[vdW-DF] beta-CsCrCl3 (remark: not the ground state): largest local magnetic moment (spin contribution) = 3.784 μB; vs measured: CsCrCl3 (phase not stated): ordered moment = 3.2 μB (for Cr, neutron diffraction)
[PET-OMat-S (machine-learned potential)] MoTe2, neutral Mo vacancy in a sheet, 36-atom cell, Mo-rich: E_form = 3.05 eV
[DFT (LDA)] BaZrGe2 (space group Pmn2_1, No. 31): cell parameter a = 3.870 angstrom, unit cell dimension b = 8.643 angstrom, lattice parameter c = 5.475 angstrom, theoretical density = 6.779 g/cm^3, average nearest-neighbor distance ⟨d_NN⟩ = 2.757 angstrom, minimum distance between any two atoms = 2.592 angstrom
[r2SCAN+rVV10] ordered InSe0.75S0.25 (space group Cm, No. 8) (remark: doubtful: it includes the strain energy of another functional's geometry): heat of formation = -0.67 eV per atom
[DFT (LDA)] CdI2-type PtO2, 2D sheet, 1 monolayer: electron affinity (EA) = 5.61 eV
[DFT (LDA)] PdSeO3 (space group P21/m), sheet, 2 layers: electron affinity (EA) = 4.45 eV
[DFT (PBEsol)] GaAlN2, (11-20) film, about 8 Å thick, with Sc for the outermost Ga: average nearest-neighbor distance ⟨d_NN⟩ = 1.884 angstrom, vertical distance between the top and bottom atoms = 6.710 angstrom, d_NN between a substituted site and the rest of the film = 2.009 angstrom
[DFT (PBE)] Cd3SSeTe (space group Imm2), (100) surface, 8.9 Å film: average nearest-neighbor distance ⟨d_NN⟩ = 2.616 angstrom, film thickness measured between the outermost atomic centers = 7.144 angstrom, minimum distance between any two atoms = 2.519 angstrom
[DFT (PBEsol)] ordered HgS0.2Se0.8 (space group R3m, No. 160), (11-20) slab, film thickness 4.3 Å: computed band-gap energy = 1.15 eV
[PET-MAD-S 1.6 (machine-learned potential)] AuSbTe2 (space group R3m, No. 160): bulk modulus B_0 = 46 GPa
[DFT (PBEsol)] Ti2TaW3 (space group P3m1): min. optical phonon freq. at Γ (imag. as negative) = 123.1 cm^-1
[PET-OMat-S (machine-learned potential)] CoAl2 (space group I4/mmm, No. 139) (remark: without LO-TO splitting): ω_max(Γ) = 432 cm^-1
[DFT (PBE)] Cu2IrOsO6 (space group R-3, No. 148): DOS within ~0.4 eV of E_F = 0.693 states/eV per atom, energy relative to the composition-weighted average of CuOsO3 and CuIrO3 in their R-3c forms = -13.20 meV per atom
[revTPSS] ordered W0.5Mo0.5Ge0.5Si1.5 (space group Cm, No. 8) (remark: doubtful: it includes the strain energy of another functional's geometry): heat of formation = -0.48 eV per atom
[DFT (PBEsol)] ordered Cd0.25Mg0.75Se0.25Te0.5S0.25 (space group Pmm2, No. 25): isotropic aggregate V_P = 3.972 km/s, polycrystalline shear wave velocity = 1.865 km/s, Debye characteristic temperature from elastic data = 203.7 K
[DFT (LDA)] In2AlP2As (space group P3m1, No. 156), (11-20) slab, film thickness 4.2 Å (remark: doubtful: it includes the strain energy of another functional's geometry): γ_surf = 0.66 J m⁻²